Simulation summary

ZrO2 [P42/nmc], (103) surface by r²SCAN+rVV10 => surface energy γ 1.55 J/m² [expt.: ZrO2 (tetragonal, P42/nmc): mean surface energy = 0.9 J/m² (nanostructure, surface enthalpy, nanocrystalline samples, area from XRD crystallite size, oxide melt solution calorimetry)]
(130)-oriented N₄Nb₂Sm surface [Cmcm] by DFT (r2SCAN) => surface energy γ 1.16 J/m²
Zr2CuSi2 [C2/m], (101) surface by r²SCAN+rVV10 => surface energy γ 2.27 J/m²
(321)-oriented PtV₇ surface [Im3̄m] by DFT (r2SCAN) => surface energy γ 2.97 J/m²
(140)-oriented orthorhombic perovskite zinc metagermanate surface by DFT (r2SCAN) => surface energy γ 1.12 J/m²
(001)-oriented Al₂CS surface [Pna2₁] by DFT (r2SCAN) (remark: may be polar) => surface energy γ 1.55 J/m²
(010)-oriented GaSc₂Te surface [Cmcm] by DFT (PBEsol) => surface energy γ 0.27 J/m²
Sr16GeSi7O32 [P1], (111) surface by DFT (r2SCAN) => surface energy γ 0.93 J/m²
(112̄1)-oriented C40 chromium disilicide surface, no spin by DFT (r2SCAN) => surface energy γ 2.16 J/m²
(221)-oriented As₃₁Ga₁₆Mg₈PSi₈ surface [Cm] by DFT (r2SCAN) => surface energy γ 0.73 J/m²
(201)-oriented BaHo₂Te₄ surface [Pnma] by r²SCAN+rVV10 (remark: may be polar) => surface energy γ 0.73 J/m²
(103)-oriented Nb₂TcZr surface [Immm] by DFT (r2SCAN) => surface energy γ 2.54 J/m²
(331)-oriented Cu₇Zn₁₆Zr₆ surface [Fm3̄m] by DFT (PBEsol) => surface energy γ 1.79 J/m²
(100)-oriented Fe₅Ti surface [Cmmm] by DFT (r2SCAN) => surface energy γ 2.39 J/m²
(0001)-oriented B₄Ce₂Ir₃Ru₃ surface [P6/mmm] by DFT (r2SCAN) => surface energy γ 2.51 J/m²
ZnCN₂ (zinc cyanamide) [R3̄m], (112̄0)-oriented surface by r²SCAN+rVV10 => surface energy γ 0.71 J/m²